Pu2BrF4 [R-3m] by r2SCAN+U → mean atoms-in-molecules (AIM) basin volume for Pu 19.6 Å^3, mean atoms-in-molecules (AIM) basin volume for Br 32.6 Å^3, mean atoms-in-molecules (AIM) basin volume for F 12.5 Å^3
cubic intermetallic V₁₅Pt [Pm3̄m] by r2SCAN meta-GGA → n(V 3d) per atom summed over filled states 4.0, occupied V 3d band center relative to the Fermi level -1.39 eV, n(Pt 5d) per atom summed over filled states 8.8, occupied Pt 5d band center relative to the Fermi level -4.71 eV
orthorhombic intermetallic Ba₂PtZn₃ [Fmmm] by r2SCAN meta-GGA → interband contribution to ε_2 at 0.5 eV 50, interband contribution to ε_2 at 0.75 eV 36, interband contribution to ε_2 at 1 eV 29, interband contribution to ε_2 at 1.25 eV 25, interband contribution to ε_2 at 1.5 eV 19, interband contribution to ε_2 at 2 eV 9.3
monoclinic IrCl₄F₆ [P2₁/c] by r2SCAN+rVV10 → net magnetic moment μ 0.27 μB/atom
triclinic C₁₅H₂₀Cl₂N₂Ru [P1̄] by r2SCAN+rVV10 shifted to the HSE06 gap → absorption threshold for vertical transitions at α = 1 μm⁻¹ 3.79 eV, computed absorption edge offset above E_g 0.19 eV, absorption threshold for vertical transitions at α = 10 μm⁻¹ 4.79 eV, α at 589 nm (direct transitions only) 0.00 per μm, ideal PCE at 0.5 μm absorber thickness (direct transitions only) 0.5 %
tetragonal intermetallic Li₃WRh₄ [I4/mmm] by r2SCAN meta-GGA → mean atoms-in-molecules (AIM) basin volume for Li 2.8 Å^3, mean atoms-in-molecules (AIM) basin volume for W 14.2 Å^3, mean atoms-in-molecules (AIM) basin volume for Rh 19.9 Å^3
orthorhombic intermetallic ScV₅Ru₆ [Cmmm] by r2SCAN meta-GGA → mean atoms-in-molecules (AIM) basin volume for Sc 9.2 Å^3, mean atoms-in-molecules (AIM) basin volume for V 9.6 Å^3, mean atoms-in-molecules (AIM) basin volume for Ru 18.3 Å^3
hexagonal intermetallic Ti₅NbGa₃ [P6₃/mcm] by r2SCAN meta-GGA → density of electronic states at ε_F 0.48 per eV per atom
hexagonal intermetallic BaLa₂Cu₆ [P6/mmm] by r2SCAN meta-GGA → incompressibility 60 GPa
rhombohedral intermetallic BaRh₂Cu [R3̄m] by r2SCAN meta-GGA → density of electronic states at ε_F 0.90 per eV per atom
Ca2HoSbO6 [R3] by r2SCAN meta-GGA → electric field gradient V_zz at Sb 0.74 ×10²¹ V/m², (V_xx − V_yy)/V_zz at the Sb site 0.00, unsigned quadrupole coupling constant (QCC) of Sb 9.69 MHz, max. NQR freq. (Sb) 2.91 MHz
tetragonal intermetallic Rh₅BeGa₄ [P4/mmm] by r2SCAN meta-GGA → real dielectric function ε_1(633 nm) 3.9, imaginary relative permittivity (2nk) at 633 nm 17
monoclinic Ba₂Pd₆GeBi [C2/m] by r2SCAN meta-GGA → ⟨ε_2^inter⟩ (800–2500 nm) 24
monoclinic cesium protactinium neptunium sulfide (Cs₂PaNp₂S₆) [C2/m] by HSE06 hybrid DFT → computed E_g^dir 1.91 eV
orthorhombic HfZr₂FeCu₂Al₃ [Amm2] by r2SCAN meta-GGA → n(Hf 5d) per atom summed over filled states 3.1, occupied Hf 5d band center relative to the Fermi level -2.02 eV, n(Zr 4d) per atom summed over filled states 3.1, occupied Zr 4d band center relative to the Fermi level -1.85 eV, n(Fe 3d) per atom summed over filled states 6.9, occupied Fe 3d band center relative to the Fermi level -1.79 eV
tetragonal intermetallic ScFe₁₂ [I4/mmm] by r2SCAN meta-GGA → V/N 12.8 Å3/atom